Computed values

compound; symmetry; theory; computed bandgap difference (lowest direct − fundamental, DD-RSH-CAM) [eV]
GaSe; P-6m2; DD-RSH-CAM with spin-orbit coupling; 0.06
hexagonal ordered In₀.₅Ga₀.₅S; P6₃mc; DD-RSH-CAM with spin-orbit coupling; 0.00
rhombohedral BaAl₂O₇B₂; R32; DD-RSH-CAM with spin-orbit coupling; 0.02
tetragonal MgK₂Cl₄; I4/mmm; DD-RSH-CAM; 0.26
monoclinic Hg₂As₃Br; C2/c; DD-RSH-CAM with spin-orbit coupling; 0.41
alpha-AlLiSiO₄; R3; DD-RSH-CAM; 0.11
orthorhombic ordered Na₂.₅Li₀.₅Sb; Pmmn; DD-RSH-CAM with spin-orbit coupling; 0.00
monoclinic SnBaS₂; P2₁/c; DD-RSH-CAM with spin-orbit coupling; 0.18
defect chalcopyrite In₂HgTe₄; I-4; DD-RSH-CAM with spin-orbit coupling; 0.00
monoclinic Be₃K₂SiAs₄; Cm; DD-RSH-CAM with spin-orbit coupling; 0.00
monoclinic (C₂H₃N)₂(Br₂); C2/m; DD-RSH-CAM with spin-orbit coupling; 0.03
monoclinic HgSeS₂; C2/c; DD-RSH-CAM with spin-orbit coupling; 0.25
orthorhombic stannic oxide; Imm2; DD-RSH-CAM with spin-orbit coupling; 0.00
Na2In2GeSe6; Cc; DD-RSH-CAM with spin-orbit coupling; 0.00
monoclinic zinc aluminum sulfide; Pc; DD-RSH-CAM with spin-orbit coupling; 0.00
hexagonal caesium calcium chloride; P6₃/mmc; DD-RSH-CAM with spin-orbit coupling; 0.00